DFT results

When Mo1 Ni4 V1 (space group Pmmm, #47) (superlattice, 1/1 stacking) is calculated with optB86b-vdW, the enthalpy of formation is -0.18 eV per atom.